Calculated properties

compound; symmetry; case; functional; remark; result
hexagonal Ru2B3; #194; -; TASK; not checked against measurements; "product ρλ of resistivity and mean free path (constant mean free path, along a) 13.0 ×10⁻¹⁶ Ω m²; product ρλ of resistivity and mean free path (constant mean free path, along c) 19.4 ×10⁻¹⁶ Ω m²; product ρλ of resistivity and mean free path (constant mean free path, averaged over directions) 14.6 ×10⁻¹⁶ Ω m²"
SO2 adsorption on OH- and H-covered Si(100)-2×1, one OH and one H per dimer, all OH on the same side of the row; -; coverage 0.85 per nm², reacted: 2 of its O on 1 Si, inserted into a surface bond, and in the surface 1 Si-Si bond opened; HSE06-D3//r2SCAN+rVV10; "not checked against measurements; other products may be lower"; reactive adsorption energy from the gas (negative if exothermic) -1.84 eV